Simulation summary

- La₂Ir₃PdAl₄ [P4̄m2]: r2SCAN V/N 19.0 Å³ per atom
- Mg4Rh2GaAl [P-6m2]: r2SCAN V/N 17.5 Å³ per atom